Calculated properties

With DD-RSH-CAM, we obtain for the Co_i defect in sinoite (Si2ON2) a distance from the Co atom to its nearest neighbour, O (charge +3) of 2.14 Å, a distance from the Co atom to its nearest neighbour, O (charge +2) of 2.14 Å, a distance from the Co atom to its nearest neighbour, O (charge +1) of 2.19 Å, a distance from the Co atom to its nearest neighbour, N (charge -1) of 2.09 Å, a distance from the Co atom to its nearest neighbour, N (charge -2) of 2.03 Å and a distance from the Co atom to its nearest neighbour, N (charge -3) of 2.14 Å.
Calculations on the Co_Al defect in normal spinel MgAl2O4 with r²SCAN (remark: this charge state isn't settled) yield a distance from the Co atom to its nearest neighbour, O (charge -2) of 2.17 Å and a displacement of the Co atom from the lattice site (charge -2) of 0.00 Å.
Calculations on the Co_Zn defect in ZnInGaO4 in R3m with DD-RSH-CAM yield a distance from the Co atom to its nearest neighbour, O (charge 0) of 2.01 Å and a displacement of the Co atom from the lattice site (charge 0) of 0.06 Å.
With r²SCAN, we obtain for interstitial Co in Cu2O in Pn-3m a distance from the Co atom to its nearest neighbour, O (charge +1) of 1.86 Å.
Calculations on interstitial Co in ZrO2 in Pca21 with DD-RSH-CAM yield a distance from the Co atom to its nearest neighbour, O (charge +4) of 1.82 Å, a distance from the Co atom to its nearest neighbour, O (charge +3) of 1.89 Å, a distance from the Co atom to its nearest neighbour, O (charge +2) of 1.92 Å, a distance from the Co atom to its nearest neighbour, O (charge +1) of 1.99 Å, a distance from the Co atom to its nearest neighbour, O (charge 0) of 1.96 Å and a distance from the Co atom to its nearest neighbour, O (charge -1) of 1.94 Å.
Calculations on the Co_Pb defect in tetragonal PbTiO3 with DD-RSH-CAM yield a distance from the Co atom to its nearest neighbour, O (charge +1) of 1.82 Å, a displacement of the Co atom from the lattice site (charge +1) of 1.26 Å, a distance from the Co atom to its nearest neighbour, O (charge 0) of 2.02 Å, a displacement of the Co atom from the lattice site (charge 0) of 0.85 Å, a distance from the Co atom to its nearest neighbour, O (charge -1) of 2.01 Å and a displacement of the Co atom from the lattice site (charge -1) of 0.87 Å.
With DD-RSH-CAM, we obtain for the Co_Zn defect in B4 ZnO a distance from the Co atom to its nearest neighbour, O (charge +3) of 1.78 Å, a displacement of the Co atom from the lattice site (charge +3) of 0.01 Å, a distance from the Co atom to its nearest neighbour, O (charge +1) of 1.86 Å, a displacement of the Co atom from the lattice site (charge +1) of 0.02 Å, a distance from the Co atom to its nearest neighbour, O (charge 0) of 1.98 Å and a displacement of the Co atom from the lattice site (charge 0) of 0.01 Å.
With HSE06, we obtain for the Co_Mg defect in rock-salt MgO a distance from the Co atom to its nearest neighbour, O (charge +2) of 1.91 Å, a displacement of the Co atom from the lattice site (charge +2) of 0.01 Å, a distance from the Co atom to its nearest neighbour, O (charge +1) of 1.97 Å, a displacement of the Co atom from the lattice site (charge +1) of 0.00 Å, a distance from the Co atom to its nearest neighbour, O (charge 0) of 2.12 Å and a displacement of the Co atom from the lattice site (charge 0) of 0.00 Å.
With DD-RSH-CAM, we obtain for the Co_i defect in wurtzite BeO in P63mc a distance from the Co atom to its nearest neighbour, O (charge +3) of 1.78 Å, a distance from the Co atom to its nearest neighbour, O (charge +1) of 1.92 Å, a distance from the Co atom to its nearest neighbour, O (charge 0) of 1.82 Å, a distance from the Co atom to its nearest neighbour, O (charge -1) of 1.79 Å, a distance from the Co atom to its nearest neighbour, O (charge -2) of 1.83 Å and a distance from the Co atom to its nearest neighbour, Be (charge -3) of 1.87 Å.
With r²SCAN, we obtain for the Co_Ba defect in tetragonal perovskite BaTiO3 (remark: the perfect host is probably unstable at 0 K) a distance from the Co atom to its nearest neighbour, O (charge +2) of 1.78 Å, a displacement of the Co atom from the lattice site (charge +2) of 1.45 Å, a distance from the Co atom to its nearest neighbour, O (charge +1) of 1.84 Å, a displacement of the Co atom from the lattice site (charge +1) of 1.39 Å, a distance from the Co atom to its nearest neighbour, O (charge 0) of 2.02 Å and a displacement of the Co atom from the lattice site (charge 0) of 1.14 Å.
Calculations on interstitial Co in HfO2 in Pca21 with r²SCAN (remark: this charge state isn't settled) yield a distance from the Co atom to its nearest neighbour, O (charge +5) of 1.82 Å, a distance from the Co atom to its nearest neighbour, O (charge +4) of 1.83 Å and a distance from the Co atom to its nearest neighbour, O (charge +2) of 1.86 Å.